First-principles data

Q: What does rev-vdW-DF2 give for the reaction CuO(cod)* → Cu(cod)* + O* on Cu(111) (cod: 1,5-cyclooctadiene) (remark: this method puts whole depositions too far uphill)?
A: The ΔE_r (each adsorbed species calculated separately) is 0.14 eV.

Q: What does rev-vdW-DF2//r2SCAN+rVV10 give for the etch step *MoF2 + *F → MoF3(g) (the Mo is an adatom, and takes F from the terrace) on Mo(110) with 0.9 F per nm² on its terrace (1.12 nm² cell) (remark: not checked against measurements)?
A: The reaction energy to the adsorbed product in its most stable configuration found is 0.44 eV.

Task: estimate the r2SCAN+rVV10 result for the reaction O-H* + SiHCl3 → O-SiHCl2* + HCl on amorphous Al2O3 with 7.2 OH per 100 Å² of surface (lateral cell area: 1.11 nm²) (remark: not checked against measurements; one patch of a glass that a learned potential made; other bonds change too; the slab has a lower form).
Answer: reaction energy from the separated reactants to the adsorbed products -1.46 eV, E(separated products) − E(separated reactants) -1.02 eV and desorption energy E_des of the gas-phase product 0.45 eV

Q: What does optB88-vdW//rev-vdW-DF2 give for the reaction CO* → C* + O* on Rh(111) precovered with 4.0 CHC per nm² (simulation cell of 1.01 nm² in the surface plane) (remark: not checked against measurements; the surface itself rearranges; the layer rearranges into a lower form than its reference)?
A: The ΔE_r (each adsorbed species calculated separately) is 1.73 eV.

Q: What does rev-vdW-DF2 give for the surface reaction cyclo[CH2CH2CH2CHCHCH](ads) → chd(ads) + H(ads) on Ru(10-15) (chd: 1,3-cyclohexadiene) (remark: not checked against measurements)?
A: The ΔE_r (each adsorbed species calculated separately) is -0.47 eV.

Q: What does HSE06-D3(BJ)//r2SCAN+rVV10 give for the reaction O-SiMe2(NMe2)* + O → O-SiMe2(NMeCH2)* + OH (hydrogen abstraction by a radical; following O-H* + SiMe2(NMe2)2 → O-SiMe2(NMe2)* + HNMe2; the grafted Si is bonded to one O of the surface) on α-cristobalite SiO2(101) surface with a single-silanol density of 4.9 nm⁻² (1.63 nm² slab cell) (remark: not checked against measurements)?
A: The E(separated products) − E(separated reactants) is -0.42 eV.

Q: What does RPBE//rev-vdW-DF2 give for dissociation of adsorbed SiBr3I into SiBr2I* and Br* on Si-terminated C54 TiSi2(111) (remark: not checked against measurements)?
A: The ΔE_r (each adsorbed species calculated separately) is -0.78 eV.

Q: What does RPBE//r2SCAN+rVV10 give for the reaction O-H* + Ta(NMe2)5 → O-Ta(NMe2)4* + HNMe2 (Ta(NMe2)5 = pentakis(dimethylamido)tantalum) on TiN(111), with a full layer of O in the places of the next N, and H on one O in three (0.93 nm² cell) (remark: not checked against measurements; crowded by its periodic images)?
A: The E(separated products) − E(separated reactants) is 0.99 eV.